{"formula": "ordered Hf0.5Ti0.5FeRhAl", "sg": "#115", "xc": "r²SCAN", "electrons per atom (filled shells, Rh 4d)": 8.3, "band centre from the valence band top (filled shells, Rh 4d) [eV]": -3.55, "electrons per atom (filled shells, Al 3p)": 2.4, "band centre from the valence band top (filled shells, Al 3p) [eV]": -3.45}
{"formula": "intermetallic Mg8Mn", "sg": "#139", "xc": "r²SCAN", "electrons per atom (filled shells, Mn 3d)": 5.6, "band centre from the Fermi level (filled shells, Mn 3d) [eV]": -3.58}
{"formula": "CoGa2Br6Cl2", "sg": "#12", "xc": "r²SCAN+U+rVV10", "electrons per atom (filled shells, Co 3d)": 7.3, "band centre from the valence band top (filled shells, Co 3d) [eV]": -3.41, "electrons per atom (filled shells, Ga 4s)": 0.9, "band centre from the valence band top (filled shells, Ga 4s) [eV]": -7.44, "electrons per atom (filled shells, Ga 4p)": 1.6, "electrons per atom (filled shells, Br 4p)": 5.3}
{"formula": "C5H8Cu2N4", "sg": "Pna21", "xc": "r²SCAN+rVV10", "electrons per atom (filled shells, Cu 3d)": 9.6, "band centre from the valence band top (filled shells, Cu 3d) [eV]": -1.63, "electrons per atom (filled shells, C 2p)": 2.8, "band centre from the valence band top (filled shells, C 2p) [eV]": -5.36, "electrons per atom (filled shells, N 2p)": 3.6, "band centre from the valence band top (filled shells, N 2p) [eV]": -5.51}
{"formula": "intermetallic Ni3PtGa4", "sg": "#146", "xc": "r²SCAN", "electrons per atom (filled shells, Ni 3d)": 8.9, "band centre from the Fermi level (filled shells, Ni 3d) [eV]": -1.84, "electrons per atom (filled shells, Pt 5d)": 8.9, "band centre from the Fermi level (filled shells, Pt 5d) [eV]": -4.10, "electrons per atom (filled shells, Ga 4s)": 1.1, "band centre from the Fermi level (filled shells, Ga 4s) [eV]": -7.09}
{"formula": "intermetallic La3AgZn8", "sg": "#160", "xc": "r²SCAN", "electrons per atom (filled shells, Zn 3d)": 10, "band centre from the Fermi level (filled shells, Zn 3d) [eV]": -7.38}
{"formula": "Y4GaSbS9", "sg": "#41", "xc": "r²SCAN", "electrons per atom (filled shells, Y 4d)": 1.7, "electrons per atom (filled shells, Ga 4s)": 0.9, "band centre from the valence band top (filled shells, Ga 4s) [eV]": -7.49, "electrons per atom (filled shells, Ga 4p)": 1.7, "electrons per atom (filled shells, Sb 5s)": 1.8, "band centre from the valence band top (filled shells, Sb 5s) [eV]": -7.95}
{"formula": "intermetallic CuAu6In2", "sg": "#136", "xc": "r²SCAN", "electrons per atom (filled shells, In 5p)": 2.5, "band centre from the Fermi level (filled shells, In 5p) [eV]": -4.31}
{"formula": "tantalum nickel telluride TaNiTe2", "sg": "#53", "xc": "r²SCAN+rVV10", "electrons per atom (filled shells, Ni 3d)": 8.9, "band centre from the Fermi level (filled shells, Ni 3d) [eV]": -2.33, "electrons per atom (filled shells, Ta 5d)": 4.2, "band centre from the Fermi level (filled shells, Ta 5d) [eV]": -2.93, "electrons per atom (filled shells, Te 5s)": 1.8, "band centre from the Fermi level (filled shells, Te 5s) [eV]": -11.88}
{"formula": "TaOI2", "sg": "#12", "xc": "r²SCAN+rVV10", "electrons per atom (filled shells, Ta 5d)": 3.1, "band centre from the valence band top (filled shells, Ta 5d) [eV]": -3.06, "electrons per atom (filled shells, O 2p)": 4.8, "band centre from the valence band top (filled shells, O 2p) [eV]": -4.33, "electrons per atom (filled shells, I 5p)": 5.1, "band centre from the valence band top (filled shells, I 5p) [eV]": -2.77}
{"formula": "C14H17N3O2", "sg": "#2", "xc": "r²SCAN+rVV10", "electrons per atom (filled shells, C 2p)": 2.7, "band centre from the valence band top (filled shells, C 2p) [eV]": -4.50, "electrons per atom (filled shells, H 1s)": 0.6, "band centre from the valence band top (filled shells, H 1s) [eV]": -5.01, "electrons per atom (filled shells, O 2p)": 4.7, "band centre from the valence band top (filled shells, O 2p) [eV]": -3.60}
{"formula": "yttrium hafnium sulfide YHf4S8", "sg": "#166", "xc": "r²SCAN", "electrons per atom (filled shells, Y 4d)": 2.0, "electrons per atom (filled shells, Hf 5d)": 2.8, "electrons per atom (filled shells, S 3p)": 4.6, "band centre from the Fermi level (filled shells, S 3p) [eV]": -4.53}
{"formula": "zirconium tin sulfide Zr5Sn3S", "sg": "#193", "xc": "r²SCAN", "electrons per atom (filled shells, Zr 4d)": 3.1, "band centre from the Fermi level (filled shells, Zr 4d) [eV]": -2.18, "electrons per atom (filled shells, Sn 5s)": 1.3, "band centre from the Fermi level (filled shells, Sn 5s) [eV]": -8.03, "electrons per atom (filled shells, Sn 5p)": 3.0, "band centre from the Fermi level (filled shells, Sn 5p) [eV]": -2.81}
{"formula": "C4H8N12O6", "sg": "#14", "xc": "r²SCAN+rVV10", "electrons per atom (filled shells, N 2p)": 3.0, "band centre from the valence band top (filled shells, N 2p) [eV]": -5.73}
{"formula": "lanthanum cobalt germanide La12Co5Ge", "sg": "#71", "xc": "r²SCAN", "electrons per atom (filled shells, La 5d)": 2.3, "band centre from the Fermi level (filled shells, La 5d) [eV]": -1.58, "electrons per atom (filled shells, La 4f)": 0.2, "band centre from the Fermi level (filled shells, La 4f) [eV]": -1.29, "electrons per atom (filled shells, Co 3d)": 7.9, "band centre from the Fermi level (filled shells, Co 3d) [eV]": -1.73}
{"formula": "thorium copper gallium silicide Th2Cu4GaSi3", "sg": "#115", "xc": "r²SCAN", "electrons per atom (filled shells, Th 6d)": 3.0, "band centre from the Fermi level (filled shells, Th 6d) [eV]": -3.03, "electrons per atom (filled shells, Th 5f)": 0.5, "band centre from the Fermi level (filled shells, Th 5f) [eV]": -2.04, "electrons per atom (filled shells, Cu 3d)": 9.6, "band centre from the Fermi level (filled shells, Cu 3d) [eV]": -3.88}
{"formula": "cesium strontium vanadium fluoride Cs2SrV3F12", "sg": "#12", "xc": "r²SCAN+U", "electrons per atom (filled shells, Cs 5p)": 6.0, "band centre from the valence band top (filled shells, Cs 5p) [eV]": -8.93, "electrons per atom (filled shells, V 3d)": 3.1, "band centre from the valence band top (filled shells, V 3d) [eV]": -2.71, "electrons per atom (filled shells, F 2p)": 5.7, "band centre from the valence band top (filled shells, F 2p) [eV]": -6.10}
{"formula": "MnH2C6O4S", "sg": "C2/c", "xc": "r²SCAN+rVV10", "electrons per atom (filled shells, O 2p)": 4.8, "band centre from the valence band top (filled shells, O 2p) [eV]": -4.93, "electrons per atom (filled shells, S 3p)": 3.8, "band centre from the valence band top (filled shells, S 3p) [eV]": -4.73}
{"formula": "intermetallic Sc3Pt2Ga", "sg": "#123", "xc": "r²SCAN", "electrons per atom (filled shells, Sc 3d)": 1.8, "band centre from the Fermi level (filled shells, Sc 3d) [eV]": -2.75, "electrons per atom (filled shells, Pt 5d)": 9.0, "band centre from the Fermi level (filled shells, Pt 5d) [eV]": -3.88, "electrons per atom (filled shells, Ga 4s)": 1.3, "band centre from the Fermi level (filled shells, Ga 4s) [eV]": -6.81}
{"formula": "intermetallic La2Au12Al7", "sg": "#174", "xc": "r²SCAN", "electrons per atom (filled shells, La 5d)": 2.2, "band centre from the Fermi level (filled shells, La 5d) [eV]": -2.87, "electrons per atom (filled shells, La 4f)": 0.2, "band centre from the Fermi level (filled shells, La 4f) [eV]": -2.34, "electrons per atom (filled shells, Au 5d)": 9.6, "band centre from the Fermi level (filled shells, Au 5d) [eV]": -5.33}
{"formula": "intermetallic YIr2Ga3", "sg": "#63", "xc": "r²SCAN", "electrons per atom (filled shells, Y 4d)": 2.0, "band centre from the Fermi level (filled shells, Y 4d) [eV]": -2.80, "electrons per atom (filled shells, Ir 5d)": 8.1, "band centre from the Fermi level (filled shells, Ir 5d) [eV]": -3.13, "electrons per atom (filled shells, Ga 4s)": 1.1, "band centre from the Fermi level (filled shells, Ga 4s) [eV]": -7.48}
{"formula": "B1 NdSb", "xc": "r²SCAN+rVV10", "electrons per atom (filled shells, Nd 5d)": 2.1, "electrons per atom (filled shells, Sb 5s)": 1.5, "band centre from the Fermi level (filled shells, Sb 5s) [eV]": -8.82, "electrons per atom (filled shells, Sb 5p)": 3.8, "band centre from the Fermi level (filled shells, Sb 5p) [eV]": -1.98}
{"formula": "Fe11InO16", "sg": "Cmcm", "xc": "r²SCAN+U", "electrons per atom (filled shells, Fe 3d)": 5.9, "band centre from the valence band top (filled shells, Fe 3d) [eV]": -5.67, "electrons per atom (filled shells, In 5s)": 0.6, "band centre from the valence band top (filled shells, In 5s) [eV]": -6.89, "electrons per atom (filled shells, In 5p)": 0.8, "band centre from the valence band top (filled shells, In 5p) [eV]": -5.39}
{"formula": "thallium calcium chloride Tl5Ca3Cl12", "sg": "#189", "xc": "r²SCAN+rVV10", "electrons per atom (filled shells, Tl 6s)": 1.9, "band centre from the Fermi level (filled shells, Tl 6s) [eV]": -3.12, "electrons per atom (filled shells, Tl 6p)": 0.8, "electrons per atom (filled shells, Cl 3p)": 5.6, "band centre from the Fermi level (filled shells, Cl 3p) [eV]": -2.04}